First-principles data

Task: estimate the PET-OMat-S (machine-learned potential) result for HfPtNi2Si4 [Pm].
Answer: bulk modulus B 150 GPa

Task: estimate the PBEsol result for InGa3N4 [Pm].
Answer: mean atomic volume 12.3 A^3/atom